Calculated properties

aqueous-phase hydrolysis of the Si-O linkage by H₃O⁺ in the Si(OSiH₃)₂F-OSiH₃ cluster representing SiO₂, 1 M etchant, 3 more waters treated explicitly, associative channel by B3LYP-D4/C-PCM (remark: this method missed its lab check; probably too high, as the hydronium must stay beside the bond) → Gibbs energy rise at 25 °C (between the two points that set ωB97M-V's barrier) 100.0 kJ/mol
Si-Si bond-breaking attack of OH⁻(aq) on the SiF₃-SiH₂SiH₃ cluster model of silicon, 1 M etchant, 3 more waters treated explicitly, associative channel by B3LYP-D4/C-PCM (remark: this method missed its lab check) → Gibbs energy rise at 25 °C (between the two points that set ωB97M-V's barrier) 79.7 kJ/mol
aqueous-phase scission of the tantalum–oxygen bond in TaO(OH)₂-OTaO(OH)₂ (a molecular model for Ta₂O₅) by HF, 4 additional explicit H₂O, etchant at 1 mol L⁻¹, path starting with binding of the new group at the metal center by B3LYP-D4/C-PCM (remark: this method missed its lab check; the vibrations don't confirm a saddle; the metal has fewer neighbors than in many solids, so may react far more easily than its film; the metal may hold too few waters; ωB97M-V's barriers on metals are below measured ones; forms with a further bridge, which can be much lower, were left out) → Gibbs energy rise at 25 °C (between the two points that set ωB97M-V's barrier) 60.4 kJ/mol
Si(CH₃)₃-NHSiH₃ + HF₂⁻ + NH₄⁺ reaction (aqueous, Si-N cleavage, SiCN cluster model), with 3 extra waters treated explicitly, 1 mol L⁻¹ preassembled etchant, direct pathway involving no adduct by B3LYP-D4/C-PCM (remark: this method missed its lab check; ωB97M-V's Si-N barriers are far below those from measured etch rates) → Gibbs energy rise at 25 °C (between the two points that set ωB97M-V's barrier) 68.4 kJ/mol
the aqueous oxidation of the Ge-Si bond of GeH2(OH)-SiH3 (a cluster model of SiGe) by H2O2 with HF, 3 further explicit waters, etchant at 1 mol/L, its parts already together, multistep oxidation by B3LYP-D4/C-PCM (remark: this method missed its lab check; ωB97M-V's barriers for Ge and SiGe are far above those from measured etch rates) → Gibbs energy rise at 25 °C (between the two points that set ωB97M-V's barrier) 69.1 kJ/mol
the aqueous oxidation of the Si-Ge bond of Si(GeH3)2(OH)-GeH3 (a cluster model of SiGe) by H2O2 with NH3, 3 further explicit waters, etchant at 1 mol/L, its parts already together, multistep oxidation by B3LYP-D4/C-PCM (remark: this method missed its lab check; ωB97M-V's barriers for Ge and SiGe are far above those from measured etch rates) → Gibbs energy rise at 25 °C (between the two points that set ωB97M-V's barrier) 71.5 kJ/mol
Si(OH)₃–CH₃ + HF₂⁻(aq) (Si–C cleavage, low-k SiCOH cluster model), 1 M etchant, 6 more waters treated explicitly, associative channel by B3LYP-D4/C-PCM (remark: this method missed its lab check) → Gibbs energy rise at 25 °C (between the two points that set ωB97M-V's barrier) 174.1 kJ/mol
the aqueous cleavage of the Si-N bond of SiF3-NHCH3 (a cluster model of SiCN) by OH⁻, 3 further explicit waters, etchant at 1 mol/L, associative path by B3LYP-D4/C-PCM (remark: this method missed its lab check; ωB97M-V's Si-N barriers are far below those from measured etch rates) → Gibbs energy rise at 25 °C (between the two points that set ωB97M-V's barrier) 30.8 kJ/mol
Si-Si cleavage step of SiGe etching by aqueous HF (modeled with the Si(OH)₃-Si(SiH₃)₂GeH₃ cluster), 1 M etchant, 3 more waters treated explicitly, associative channel by B3LYP-D4/C-PCM (remark: this method missed its lab check) → Gibbs energy rise at 25 °C (between the two points that set ωB97M-V's barrier) 71.8 kJ/mol
aqueous cleavage of the Si-H bond of Si-H at a corner of a ten-atom cage cut from silicon and capped with H, as on a (111) face (a cluster model of silicon) by OH⁻ with N(CH3)4⁺, microsolvated by 3 additional H2O, c(preassociated etchant) = 1 mol/L, associative path by B3LYP-D4/C-PCM (remark: this method missed its lab check) → Gibbs energy rise at 25 °C (between the two points that set ωB97M-V's barrier) 98.8 kJ/mol
aqueous-phase scission of the titanium–oxygen bond in Ti(OH)₃-OTi(OH)₃ (a molecular model for TiO₂) by H₃PO₄, 2 additional explicit H₂O, etchant at 1 mol L⁻¹, path starting with binding of the new group at the metal center by B3LYP-D4/C-PCM (remark: this method missed its lab check; B3LYP-D4 and ωB97M-V disagree, so the saddle may be misplaced; the metal has fewer neighbors than in many solids, so may react far more easily than its film; the metal may hold too few waters; ωB97M-V's barriers on metals are below measured ones; forms with a further bridge, which can be much lower, were left out) → Gibbs energy rise at 25 °C (between the two points that set ωB97M-V's barrier) 24.8 kJ/mol
the aqueous cleavage of the Si-O bond of Si(CH3)3-OH (a cluster model of a low-k organosilicate) by OH⁻, 3 further explicit waters, etchant at 1 mol/L, associative path by B3LYP-D4/C-PCM (remark: this method missed its lab check) → Gibbs energy rise at 25 °C (between the two points that set ωB97M-V's barrier) 88.8 kJ/mol
the aqueous oxidation of the Si-C bond of SiF3-CH2SiH3 (a cluster model of SiC or SiCO) by H2O2, 3 further explicit waters, etchant at 1 mol/L, multistep oxidation by B3LYP-D4/C-PCM (remark: this method missed its lab check) → Gibbs energy rise at 25 °C (between the two points that set ωB97M-V's barrier) 113.6 kJ/mol
MoO₂(OH)-OMoO₂OH + HF₂⁻ + NH₄⁺ reaction (aqueous, Mo-O cleavage, MoO₃ cluster model), explicit solvation by 3 extra waters, 1 molar etchant in preassociated form, bond from metal to entering group formed first by B3LYP-D4/C-PCM (remark: this method missed its lab check; a lower path may exist; the metal has fewer neighbors than in many solids, so may react far more easily than its film; the metal may hold too few waters; ωB97M-V's barriers on metals are below measured ones; forms with a further bridge, which can be much lower, were left out) → Gibbs energy rise at 25 °C (between the two points that set ωB97M-V's barrier) 36.1 kJ/mol
the aqueous oxidation of the Si-H bond of Si(OSiH3)(SiH3)2-H (a cluster model of silicon's native oxide) by H2O2 with HF, 3 further explicit waters, etchant at 1 mol/L, its parts already together, multistep oxidation by B3LYP-D4/C-PCM (remark: this method missed its lab check) → Gibbs energy rise at 25 °C (between the two points that set ωB97M-V's barrier) 100.0 kJ/mol
the aqueous cleavage of the Si-C bond of Si(OSiH3)2(OH)-CH3 (a cluster model of a low-k organosilicate) by HF with H3O⁺, 3 further explicit waters, etchant at 1 mol/L, its parts already together, associative path by B3LYP-D4/C-PCM (remark: this method missed its lab check) → Gibbs energy rise at 25 °C (between the two points that set ωB97M-V's barrier) 184.1 kJ/mol
Zn–Te oxidation by H₂O₂(aq) in ZnTe modeled as the Zn(OH)(H₂O)₂-TeH cluster, stepwise oxidation mechanism, 3 additional explicit waters, etchant concentration 1 mol/L by B3LYP-D4/C-PCM (remark: this method missed its lab check; the metal has fewer neighbors than in many solids, so may react far more easily than its film; the metal may hold too few waters; ωB97M-V's barriers on metals are below measured ones) → Gibbs energy rise at 25 °C (between the two points that set ωB97M-V's barrier) 72.5 kJ/mol
oxidation of the Si–Si bond in the silicon cluster model Si(OH)₃–SiH(SiH₃)₂ by aqueous peracetic acid, stepwise oxidation mechanism, 3 additional explicit waters, etchant concentration 1 mol/L by B3LYP-D4/C-PCM (remark: this method missed its lab check) → Gibbs energy rise at 25 °C (between the two points that set ωB97M-V's barrier) 54.8 kJ/mol
aqueous cleavage of the Si-C bond of Si(OH)₃-C₆H₅ (a cluster model of a low-k film, as made or after a plasma) by water, in neat water with 3 additional explicit waters, direct route without adduct formation by B3LYP-D4/C-PCM (remark: this method missed its lab check) → Gibbs energy rise at 25 °C (between the two points that set ωB97M-V's barrier) 178.6 kJ/mol
aqueous AlCl₂(H₂O)-SbH₂ + OH⁻ reaction (Al–Sb cleavage, AlSb cluster model), extra explicit H2O: 3, etchant: 1 mol/L, reaction type: hydrolysis by B3LYP-D4/C-PCM (remark: this method missed its lab check; the metal has fewer neighbors than in many solids, so may react far more easily than its film; the metal may hold too few waters; ωB97M-V's barriers on metals are below measured ones) → Gibbs energy rise at 25 °C (between the two points that set ωB97M-V's barrier) 34.5 kJ/mol
breaking of the Ta-O bond in a cluster model of Ta₂O₅, TaO(OH)₂-OTaO(OH)₂, on reaction with F⁻ in the aqueous phase, 3 additional explicit H₂O, etchant at 1 mol L⁻¹, path starting with binding of the new group at the metal center by B3LYP-D4/C-PCM (remark: this method missed its lab check; the metal has fewer neighbors than in many solids, so may react far more easily than its film; the metal may hold too few waters; ωB97M-V's barriers on metals are below measured ones; forms with a further bridge, which can be much lower, were left out) → Gibbs energy rise at 25 °C (between the two points that set ωB97M-V's barrier) 60.1 kJ/mol
the aqueous cleavage of the In-N bond of InF2(H2O)-NHIn(OH)2(H2O) (a cluster model of InN) by OH⁻, 3 further explicit waters, etchant at 1 mol/L, hydrolysis by B3LYP-D4/C-PCM (remark: this method missed its lab check; the metal has fewer neighbors than in many solids, so may react far more easily than its film; the metal may hold too few waters; ωB97M-V's barriers on metals are below measured ones; forms with a further bridge, which can be much lower, were left out) → Gibbs energy rise at 25 °C (between the two points that set ωB97M-V's barrier) 65.2 kJ/mol
the aqueous cleavage of the Ge-N bond of GeF3-NH2 (a cluster model of the oxidised surface of a nitride of Ge) by H3PO4, 3 further explicit waters, etchant at 1 mol/L, associative path by B3LYP-D4/C-PCM (remark: this method missed its lab check) → Gibbs energy rise at 25 °C (between the two points that set ωB97M-V's barrier) 88.9 kJ/mol
Si(NH₂)₂(OH)-NHSiH₃ + H₃O⁺ acid hydrolysis reaction in water (Si–N cleavage, silicon nitride cluster model), 1 M etchant, 2 more waters treated explicitly, associative channel by B3LYP-D4/C-PCM (remark: this method missed its lab check; probably overstates the barrier, as another protonated group would leave first; ωB97M-V's Si-N barriers are far below those from measured etch rates) → Gibbs energy rise at 25 °C (between the two points that set ωB97M-V's barrier) 67.5 kJ/mol